Calculations on GaPdMg2 [#225] (wavelength: 633, thickness: 10) with PBEsol yield a smallest principal plasma frequency ħω_p of 7.56 eV, an optical reflectance for 633 nm light of 84 %, a localised surface plasmon Q factor (−ε1/ε2) for 633 nm light of 1.84, a lightness in CIE L*a*b* colour space of 93, an a* (CIE 1976 L*a*b*) of -2 and a b* value of 6. With r2SCAN, we obtain for Sn3Mg5 [#129] (wavelength: 633, thickness: 10) a smallest principal plasma frequency ħω_p of 1.33 eV, an optical reflectance for 633 nm light of 50 %, a localised surface plasmon Q factor (−ε1/ε2) for 633 nm light of 0.00, a lightness in CIE L*a*b* colour space of 80, an a* (CIE 1976 L*a*b*) of -2 and a b* value of -7. Calculations on Au4Mg7Li5 [#215] with r2SCAN yield a smallest principal plasma frequency ħω_p of 6.55 eV, an integrated solar absorptance A_sol of an optically flat surface of 20 %, a localised surface plasmon Q factor (−ε1/ε2) for 633 nm light of 3.30, an optical reflectance for 633 nm light of 87 %, a visible light transmittance of a film 10 nm thick of 57 % and a difference in reflectivity between polarization directions at a wavelength of 633 nm of 0 points. Calculations on Ir2PaYGe4 [#71] (wavelength: 633, thickness: 10) with PBEsol yield a smallest principal plasma frequency ħω_p of 1.80 eV, an optical reflectance for 633 nm light of 53 %, a localised surface plasmon Q factor (−ε1/ε2) for 633 nm light of 0.00, a lightness in CIE L*a*b* colour space of 76, an a* (CIE 1976 L*a*b*) of 1 and a b* value of 4. Calculations on YCuSi [P63/mmc] (wavelength: 633, thickness: 10) with PBEsol yield a smallest principal plasma frequency ħω_p of 2.49 eV, an ωp,mid/ωp,max (principal values) of 1, an optical reflectance for 633 nm light of 57 %, a localised surface plasmon Q factor (−ε1/ε2) for 633 nm light of 0.60, a lightness in CIE L*a*b* colour space of 70 and an a* (CIE 1976 L*a*b*) of 14. With r2SCAN, we obtain for AgNiSr4 [#26] a smallest principal plasma frequency ħω_p of 2.52 eV, an integrated solar absorptance A_sol of an optically flat surface of 37 %, a localised surface plasmon Q factor (−ε1/ε2) for 633 nm light of 0.84, an optical reflectance for 633 nm light of 62 %, a visible light transmittance of a film 10 nm thick of 47 % and a difference in reflectivity between polarization directions at a wavelength of 633 nm of 2 points. Calculations on Ta3N4 [#221] (wavelength: 633, thickness: 20) with PBE yield a smallest principal plasma frequency ħω_p of 7.54 eV, an energy width ΔE of the transparent range above the lowest plasmon resonance of 0.00 eV, an optical reflectance for 633 nm light of 15 %, a localised surface plasmon Q factor (−ε1/ε2) for 633 nm light of 0.00, a lightness in CIE L*a*b* colour space of 66 and an a* (CIE 1976 L*a*b*) of -14. With r2SCAN, we obtain for orthorhombic CuSrO2 a smallest principal plasma frequency ħω_p of 0.21 eV, an integrated solar absorptance A_sol of an optically flat surface of 65 %, a localised surface plasmon Q factor (−ε1/ε2) for 633 nm light of 0.00, an optical reflectance for 633 nm light of 39 % and a visible light transmittance of a film 10 nm thick of 92 %. With r²SCAN+rVV10, we obtain for rutile-type TaO2 a smallest principal plasma frequency ħω_p of 3.01 eV, an integrated solar absorptance A_sol of an optically flat surface of 53 %, a localised surface plasmon Q factor (−ε1/ε2) for 633 nm light of 1.09, an optical reflectance for 633 nm light of 36 %, a visible light transmittance of a film 10 nm thick of 88 % and a difference in reflectivity between polarization directions at a wavelength of 633 nm of 81 points. Calculations on Rb4Te [#166] with r2SCAN yield a smallest principal plasma frequency ħω_p of 1.38 eV, an integrated solar absorptance A_sol of an optically flat surface of 63 %, a localised surface plasmon Q factor (−ε1/ε2) for 633 nm light of 0.00, an optical reflectance for 633 nm light of 10 %, a difference in reflectivity between polarization directions at a wavelength of 633 nm of 22 points and an ωp,mid/ωp,max (principal values) of 1. With r²SCAN+rVV10, we obtain for NaBe2As2 [Pnma] a smallest principal plasma frequency ħω_p of 1.88 eV, an integrated solar absorptance A_sol of an optically flat surface of 57 %, a localised surface plasmon Q factor (−ε1/ε2) for 633 nm light of 0.19, an optical reflectance for 633 nm light of 39 %, a visible light transmittance of a film 10 nm thick of 73 % and a difference in reflectivity between polarization directions at a wavelength of 633 nm of 42 points. With PBE, we obtain for GaNiSi [#216] (wavelength: 532, thickness: 10) a smallest principal plasma frequency ħω_p of 7.41 eV, an optical reflectance for 532 nm light of 54 %, a localised surface plasmon Q factor (−ε1/ε2) for 532 nm light of 0.00, a lightness in CIE L*a*b* colour space of 75, an a* (CIE 1976 L*a*b*) of -6 and a b* value of -17. With PBEsol, we obtain for PbTlBa [#156] (wavelength: 800, thickness: 10) a smallest principal plasma frequency ħω_p of 3.15 eV, an optical reflectance for 800 nm light of 51 %, a localised surface plasmon Q factor (−ε1/ε2) for 800 nm light of 0.00, a lightness in CIE L*a*b* colour space of 74, an a* (CIE 1976 L*a*b*) of 1 and a b* value of -5. With r2SCAN, we obtain for InZrS2 [P-3m1] a smallest principal plasma frequency ħω_p of 2.56 eV, an integrated solar absorptance A_sol of an optically flat surface of 57 %, a localised surface plasmon Q factor (−ε1/ε2) for 633 nm light of 0.00, an optical reflectance for 633 nm light of 20 %, a visible light transmittance of a film 10 nm thick of 64 % and a difference in reflectivity between polarization directions at a wavelength of 633 nm of 4 points. With r²SCAN+rVV10, we obtain for Rb2C6H [#164] a smallest principal plasma frequency ħω_p of 0.47 eV, an integrated solar absorptance A_sol of an optically flat surface of 50 %, a localised surface plasmon Q factor (−ε1/ε2) for 1064 nm light of 4.68, an optical reflectance for 1064 nm light of 65 %, a visible light transmittance of a film 10 nm thick of 97 % and a difference in reflectivity between polarization directions at a wavelength of 1064 nm of 85 points. Calculations on AlCuLi [#62] (wavelength: 633, thickness: 10) with r2SCAN yield a smallest principal plasma frequency ħω_p of 6.46 eV, an optical reflectance for 633 nm light of 61 %, a localised surface plasmon Q factor (−ε1/ε2) for 633 nm light of 0.69, a lightness in CIE L*a*b* colour space of 78, an a* (CIE 1976 L*a*b*) of 6 and a b* value of -4. With r²SCAN+rVV10, we obtain for NaCu4S4 [P-3m1] a smallest principal plasma frequency ħω_p of 0.27 eV, an integrated solar absorptance A_sol of an optically flat surface of 67 %, a localised surface plasmon Q factor (−ε1/ε2) for 633 nm light of 0.00 and an optical reflectance for 633 nm light of 14 %. With PBEsol, we obtain for Sn3AuSb6 [#166] (wavelength: 633, thickness: 10) a smallest principal plasma frequency ħω_p of 7.03 eV, an ωp,mid/ωp,max (principal values) of 0.97, an optical reflectance for 633 nm light of 91 %, a localised surface plasmon Q factor (−ε1/ε2) for 633 nm light of 3.00, a lightness in CIE L*a*b* colour space of 96 and an a* (CIE 1976 L*a*b*) of 0.00. Calculations on AuRbCs [#63] (wavelength: 555, thickness: 200) with PBEsol yield a smallest principal plasma frequency ħω_p of 1.91 eV, an ωp,mid/ωp,max (principal values) of 0.77, an energy width ΔE of the transparent range above the lowest plasmon resonance of 0.00 eV, an optical reflectance for 555 nm light of 22 %, a localised surface plasmon Q factor (−ε1/ε2) for 555 nm light of 0.00 and a lightness in CIE L*a*b* colour space of 54. With PBEsol, we obtain for PtAsS [#198] (wavelength: 633, thickness: 200) a smallest principal plasma frequency ħω_p of 3.38 eV, an optical reflectance for 633 nm light of 34 %, a localised surface plasmon Q factor (−ε1/ε2) for 633 nm light of 0.00, a lightness in CIE L*a*b* colour space of 70, an a* (CIE 1976 L*a*b*) of -6 and a b* value of -2. Calculations on ThBeSiC2 [P3m1] (wavelength: 633, thickness: 10) with r2SCAN yield a smallest principal plasma frequency ħω_p of 1.47 eV, an optical reflectance for 633 nm light of 37 %, a localised surface plasmon Q factor (−ε1/ε2) for 633 nm light of 0.00, a lightness in CIE L*a*b* colour space of 70, an a* (CIE 1976 L*a*b*) of -5 and a b* value of -7. With r2SCAN, we obtain for Hf9Mg4Li2N14 [#164] (wavelength: 633, thickness: 10) a smallest principal plasma frequency ħω_p of 0.02 eV, an ωp,mid/ωp,max (principal values) of 1, an energy width ΔE of the transparent range above the lowest plasmon resonance of 0.98 eV, an optical reflectance for 633 nm light of 33 %, a localised surface plasmon Q factor (−ε1/ε2) for 633 nm light of 1.99 and a lightness in CIE L*a*b* colour space of 47. Calculations on TiHfNCl2 [#156] with r²SCAN+rVV10 yield a smallest principal plasma frequency ħω_p of 0.45 eV, an integrated solar absorptance A_sol of an optically flat surface of 54 %, a localised surface plasmon Q factor (−ε1/ε2) for 633 nm light of 0.00, an optical reflectance for 633 nm light of 41 % and a difference in reflectivity between polarization directions at a wavelength of 633 nm of 11 points. Calculations on Cu2Ca3O4Cl2 [#139] with r2SCAN yield a smallest principal plasma frequency ħω_p of 0.05 eV, an integrated solar absorptance A_sol of an optically flat surface of 68 %, a localised surface plasmon Q factor (−ε1/ε2) for 633 nm light of 0.00, an optical reflectance for 633 nm light of 17 % and a visible light transmittance of a film 10 nm thick of 91 %.